Computed values

According to r2SCAN+rVV10, R-3m RbLaO2(0001) on Pmc21 AlGaN2(110) [wurtzite (10-10)] has a work of separation of 0.254 J/m², a shortest distance across of 3.23 Å and an interface dipole of -1.48 eV.